When rhombohedral Co₁₅Ni₂Th₂ (R-3m) is calculated with r²SCAN, the net magnetization is 1.3 μB per atom.